Simulation summary

[r²SCAN] Si substitutional for Mo at the C11b MoSi₂ (211) twin boundary, preferred site, one antisite in every 0.85 nm²: shortest Si-Si distance from the antisite atom = 2.33 Å, shortest Si-Mo distance from the antisite atom = 2.73 Å, Bader charge of the Si antisite atom = 0.01 e, Voronoi volume of the Si antisite atom = 15.6 Å³
[r²SCAN] Si substituting for Mo at the tetragonal MoSi₂(110)/Ta-terminated WC-type TaN(0001) coincidence interface, preferred site, one antisite defect in every 0.71 nm², 4:9 surface cells coincident, 0.1° twist, TaN lattice strained by 2.8% and 2.5% (remark: an idealized interface, with no sites tried inside the TaN): shortest Si-Si distance from the antisite atom = 2.36 Å, shortest Si-Ta distance from the antisite atom = 2.68 Å, shortest Si-Mo distance from the antisite atom = 2.84 Å, Bader charge of the Si antisite atom = -0.50 e, Voronoi volume of the Si antisite atom = 14.5 Å³
[r²SCAN] Si-for-W substitution at the (112)[11̄0] symmetric tilt grain boundary in WSi₂ with the C11b structure, preferred site, one antisite in every 0.82 nm²: shortest Si-Si distance from the antisite atom = 2.41 Å, shortest Si-W distance from the antisite atom = 2.45 Å, Voronoi volume of the Si antisite atom = 15.6 Å³
[r²SCAN] Si substituting for Ti at the coincidence interface of C54 TiSi2(001) with Ti-terminated TiN(111), most stable site, one antisite atom per 1.38 nm², matched at 7:19 surface cells, rotated by 4.2°, TiN strained by -3.1% and -3.6%, with a the shortest axis and c the longest (remark: an idealized interface, with no sites tried inside the TiN; the host has moments that may be an artifact; the interface was relaxed in a higher electronic state): shortest Si-Si distance from the antisite atom = 2.35 Å, shortest Si-Ti distance from the antisite atom = 2.68 Å, Bader charge of the Si antisite atom = -0.35 e, Hirshfeld magnetic moment of the Si antisite atom = 0.00 μB, Voronoi volume of the Si antisite atom = 16.6 Å³
[r²SCAN] Si substituting for Ti at the coincidence interface of C54 TiSi2(001) with bcc Ta(110), most stable site, one antisite atom per 1.18 nm², matched at 6:15 surface cells, rotated by 10.7°, Ta strained by 1.6% and 0.2%, with a the shortest axis and c the longest (remark: an idealized interface, with no sites tried inside the Ta): shortest Si-Si distance from the antisite atom = 2.52 Å, shortest Si-Ta distance from the antisite atom = 2.63 Å, shortest Si-Ti distance from the antisite atom = 2.68 Å, Bader charge of the Si antisite atom = -0.51 e, Voronoi volume of the Si antisite atom = 15.2 Å³